DFT results

Ca2RuRh3Si4 (No. 115), neutral interstitial rhodium, calculated in a cell of 30 atoms; r2SCAN meta-GGA; max. displacement of host atoms 0.429 Å